Calculated properties

r²SCAN+rVV10 predicts that the band of the antisymmetric deformation of CH3 bonded to N (12 modes per cell) at the reacting site after the step O-H* + HfCp(NMe2)3 → O-Hf(NMe2)3* + CpH on alpha-cristobalite SiO2 (101) surface carrying 4.9 × 10¹⁴ single silanols/cm² (cell covering 1.6 square nanometres) (remark: such values missed their lab check in r2SCAN+rVV10; the product may have lower forms) has a min. harmonic freq. in the band of 1457 cm-1, a highest harmonic frequency in the band of 1509 cm-1, an ω_harm for an E-field along the surface normal of 1485 cm-1 and a ν̃_harm for in-plane polarised light of 1478 cm-1.